When interstitial H near the interface of amorphous Al2O3 on β-Ga2O3(-201) (site in a-Al2O3 at 5.3 Å from interface no. 1, bound to 1 O in the +1 state and to 2 Al in the -1 state) is calculated with TASK (remark: one site in one model; shallow levels aren't counted), the stable charge with the Fermi level at the VBM of β-Ga2O3 is 1 e and the stable charge with the Fermi level at the CBM of β-Ga2O3 is -1 e.